First-principles data

HSE06-D3(BJ)//r2SCAN+rVV10 predicts that the reaction O-Mn(EtCp)* + NH3 → O-Mn(NH2)* + EtCpH (co-reactant's ligand exchange; following O-H* + Mn(EtCp)2 → O-Mn(EtCp)* + EtCpH; the grafted Mn is bonded to one O and one OH of the surface) on α-cristobalite SiO2(101) with 4.9 single silanols per nm² (1.63 nm² cell) (remark: r2SCAN+rVV10 missed its lab check on barriers; a lower path may exist) has an energy barrier measured from the adsorbed state of 1.39 eV and a transition-state energy relative to the separated reactants of 0.47 eV. r2SCAN ΔSCF on r2SCAN+rVV10 geometries predicts that an O atom (in C5HF6O2; bonded to C, and to Hf of the surface; one of 2 alike) of reacted hexafluoroacetylacetone (enol) (split into C5HF6O2 (on Hf) and H (on O)) on fluorinated monoclinic HfO2(001) surface with 7.6 bridging F atoms per nm² (coverage 0.95 per nm²) (remark: not checked against measurements; one of several forms of this termination; the surface is metastable, as it has a lower form; other products may be lower) has a core-level O 1s binding-energy shift relative to O bonded to C in gaseous Hhfac of -1.04 eV, an initial-state part of the O 1s shift (relative to O bonded to C in gaseous Hhfac) of 0.21 eV and a final-state part of the O 1s core-level shift relative to O bonded to C in gas-phase Hhfac of -1.25 eV.